Simulation summary

Task: estimate the r²SCAN ΔSCF result for an In atom (neighbours O at 2.04, 2.06, 2.12, 2.19 and 2.43 Å; nearest metal In at 3.13 Å; 2.64 Å from the defect) at an O vacancy (charge +2; the missing O was bonded to 4 In; nearest metals In at 2.5 Å, In at 2.6 Å, In at 2.6 Å, In at 2.8 Å and In at 3.3 Å) in a-In₂O₃ (remark: not checked against measurements; a learned potential made the glass; without the cell's charged background, about 0.2 eV higher per unit of positive charge).
Answer: core-electron binding energy shift ΔCEBE of In 3d from the In mean in the defect-free film 0.45 eV

Task: estimate the LAK ΔSCF on r²SCAN geometries result for an In atom (neighbours O at 2.09, 2.15, 2.17, 2.19, 2.20 and 2.49 Å; nearest metal In at 3.25 Å; 2.77 Å from the defect) at interstitial H (charge +1; as a hydroxyl; nearest metals In at 2.6 Å, Zn at 2.7 Å, In at 2.8 Å, Ga at 3.0 Å and In at 3.1 Å) in reduced-density amorphous InGaZnO₄ (ρ = 5.53 g cm⁻³) (remark: not checked against measurements; a learned potential made the glass; without the cell's charged background, about 0.2 eV higher per unit of positive charge).
Answer: core-electron binding energy shift ΔCEBE of In 3d from the In mean in the defect-free film -0.04 eV

Task: estimate the LAK ΔSCF on r²SCAN geometries result for an In atom (neighbours O at 2.04, 2.14, 2.23 and 2.31 Å; H at 1.86 Å; nearest metal In at 3.13 Å; 1.86 Å from the defect) at an O vacancy holding two H (charge 0; as two H on metals; the missing O was bonded to 3 In and 1 Zn; nearest metals In at 2.0 Å, In at 2.2 Å, In at 2.3 Å, Zn at 3.1 Å and Ga at 3.6 Å) in non-crystalline In–Ga–Zn oxide with [In]:[Ga]:[Zn] = 2:1:1 (remark: not checked against measurements; a learned potential made the glass).
Answer: core-electron binding energy shift ΔCEBE of In 3d from the In mean in the defect-free film 0.32 eV

Q: What does HSE06 ΔSCF on r²SCAN geometries give for an In atom (with a share of the trapped electrons; neighbours O at 2.13, 2.16, 2.18 and 2.23 Å; nearest metal Zn at 3.03 Å; 1.96 Å from the defect) at an O vacancy (charge 0; the missing O was bonded to 3 In and 1 Zn; nearest metals Zn at 1.9 Å, In at 2.0 Å, In at 2.1 Å, In at 2.3 Å and In at 3.7 Å) in non-crystalline In–Ga–Zn oxide with [In]:[Ga]:[Zn] = 4:1:1 (remark: not checked against measurements; a learned potential made the glass; it may ionize in a larger cell)?
A: The core-electron binding energy shift ΔCEBE of In 3d from the In mean in the defect-free film is -0.62 eV.

Q: What does LAK ΔSCF on r²SCAN geometries give for an In atom (with a share of the trapped electrons; neighbours O at 2.06, 2.24 and 2.25 Å; nearest metal In at 2.89 Å; 4.09 Å from the defect) at interstitial H (charge -1; as a hydroxyl; nearest metals Zn at 2.3 Å, Zn at 2.5 Å, In at 2.5 Å, In at 2.8 Å and Ga at 3.0 Å) in amorphous In-Ga-Zn oxide (In:Ga:Zn = 3:1:1) (remark: not checked against measurements; a learned potential made the glass; metals trap two of the electrons, and in HSE06 such forms are almost never as stable as charge +1; includes a lasting rearrangement of the glass; without the cell's charged background, about 0.2 eV higher per unit of positive charge)?
A: The core-electron binding energy shift ΔCEBE of In 3d from the In mean in the defect-free film is -0.53 eV.

Task: estimate the LAK ΔSCF on r²SCAN geometries result for an In atom (with a share of the trapped electrons; neighbours O at 2.08, 2.10, 2.19, 2.27 and 2.38 Å; nearest metal In at 3.05 Å; 5.49 Å from the defect) at interstitial H (charge -1; as a hydroxyl; nearest metals In at 2.6 Å, Ga at 2.6 Å, In at 2.8 Å, In at 2.8 Å and In at 3.1 Å) in amorphous In-Ga oxide (In:Ga = 3:1) (remark: not checked against measurements; a learned potential made the glass; it may ionize in a larger cell; metals trap two of the electrons, and in HSE06 such forms are almost never as stable as charge +1; includes a lasting rearrangement of the glass; without the cell's charged background, about 0.2 eV higher per unit of positive charge).
Answer: core-electron binding energy shift ΔCEBE of In 3d from the In mean in the defect-free film -0.90 eV

Task: estimate the r²SCAN ΔSCF result for an In atom (with a share of the trapped electrons; neighbours O at 2.11, 2.12, 2.23 and 2.63 Å; nearest metal In at 2.86 Å; 2.5 Å from the defect) at an O vacancy holding one H (charge -1; as H on metal; the missing O was bonded to 2 In and 1 Zn; nearest metals In at 2.0 Å, Zn at 2.3 Å, In at 2.5 Å, Ga at 2.8 Å and Ga at 3.4 Å) in non-crystalline In–Ga–Zn oxide with [In]:[Ga]:[Zn] = 3:2:1 (remark: not checked against measurements; a learned potential made the glass; it may ionize in a larger cell; metals trap two of the electrons, and in HSE06 such forms are almost never as stable as charge +1; without the cell's charged background, about 0.2 eV higher per unit of positive charge).
Answer: core-electron binding energy shift ΔCEBE of In 3d from the In mean in the defect-free film -0.63 eV

Q: What does r²SCAN ΔSCF give for an In atom (neighbours O at 2.08, 2.10, 2.20, 2.21, 2.26 and 2.38 Å; nearest metal Zn at 3.11 Å; 2.81 Å from the defect) at interstitial H (charge +1; as a hydroxyl; nearest metals Ga at 2.4 Å, In at 2.6 Å, In at 2.6 Å, Zn at 2.7 Å and In at 2.8 Å) in non-crystalline In–Ga–Zn oxide with [In]:[Ga]:[Zn] = 3:1:2 (remark: not checked against measurements; a learned potential made the glass; without the cell's charged background, about 0.2 eV higher per unit of positive charge)?
A: The core-electron binding energy shift ΔCEBE of In 3d from the In mean in the defect-free film is 0.13 eV.

Q: What does LAK ΔSCF on r²SCAN geometries give for an In atom (with a share of the trapped electrons; neighbours O at 2.16, 2.17, 2.23, 2.28 and 2.31 Å; nearest metal Ga at 2.87 Å; 2.14 Å from the defect) at an O vacancy (charge 0; the missing O was bonded to 2 In, 1 Ga and 1 Zn; nearest metals Ga at 1.7 Å, In at 2.1 Å, In at 2.4 Å, Zn at 2.7 Å and Zn at 2.9 Å) in non-crystalline In–Ga–Zn oxide with [In]:[Ga]:[Zn] = 2:1:3 (remark: not checked against measurements; a learned potential made the glass; it may ionize in a larger cell)?
A: The core-electron binding energy shift ΔCEBE of In 3d from the In mean in the defect-free film is -0.74 eV.

Q: What does LAK ΔSCF on r²SCAN geometries give for an In atom (with a share of the trapped electrons; neighbours O at 2.06, 2.13 and 2.20 Å; nearest metal Zn at 2.56 Å; 2.83 Å from the defect) at interstitial H (charge -1; as a hydroxyl; nearest metals Zn at 2.7 Å, In at 2.8 Å, In at 2.8 Å, In at 2.8 Å and Zn at 2.9 Å) in non-crystalline In–Ga–Zn oxide with [In]:[Ga]:[Zn] = 5:1:3 (remark: not checked against measurements; a learned potential made the glass; it may ionize in a larger cell; metals trap two of the electrons, and in HSE06 such forms are almost never as stable as charge +1; includes a lasting rearrangement of the glass; without the cell's charged background, about 0.2 eV higher per unit of positive charge)?
A: The core-electron binding energy shift ΔCEBE of In 3d from the In mean in the defect-free film is -0.42 eV.

Task: estimate the r²SCAN ΔSCF result for an In atom (neighbours O at 2.13, 2.15, 2.18, 2.19 and 2.46 Å; H at 1.86 Å; nearest metal Zn at 3.10 Å; 1.86 Å from the defect) at interstitial H (charge -1; as H on metal; nearest metals In at 1.9 Å, In at 1.9 Å, In at 3.1 Å, Zn at 3.1 Å and Zn at 3.2 Å) in amorphous In-Zn oxide (In:Zn = 1:2) (remark: not checked against measurements; a learned potential made the glass; usually not the lowest form at this charge; without the cell's charged background, about 0.2 eV higher per unit of positive charge).
Answer: core-electron binding energy shift ΔCEBE of In 3d from the In mean in the defect-free film 0.10 eV

Q: What does r²SCAN ΔSCF give for an In atom (neighbours O at 2.05, 2.08, 2.15, 2.17 and 2.25 Å; nearest metal Ga at 3.01 Å; 2.56 Å from the defect) at interstitial H (charge +1; as a hydroxyl; nearest metals In at 2.5 Å, In at 2.6 Å, Ga at 2.6 Å, In at 2.6 Å and In at 2.7 Å) in a-InGaO (In:Ga = 2:1) (remark: not checked against measurements; a learned potential made the glass; without the cell's charged background, about 0.2 eV higher per unit of positive charge)?
A: The core-electron binding energy shift ΔCEBE of In 3d from the In mean in the defect-free film is 0.33 eV.

Q: What does HSE06 ΔSCF on r²SCAN geometries give for an In atom (with a share of the trapped electrons; neighbours O at 2.12, 2.18, 2.31 and 2.33 Å; nearest metal In at 3.03 Å; 3.92 Å from the defect) at interstitial H (charge -1; as a hydroxyl; nearest metals In at 2.6 Å, In at 2.6 Å, In at 2.8 Å, In at 2.9 Å and In at 3.0 Å) in non-crystalline In–Ga–Zn oxide with [In]:[Ga]:[Zn] = 10:1:1 (remark: not checked against measurements; a learned potential made the glass; it may ionize in a larger cell; metals trap two of the electrons, and in HSE06 such forms are almost never as stable as charge +1; includes a lasting rearrangement of the glass; without the cell's charged background, about 0.2 eV higher per unit of positive charge)?
A: The core-electron binding energy shift ΔCEBE of In 3d from the In mean in the defect-free film is -0.33 eV.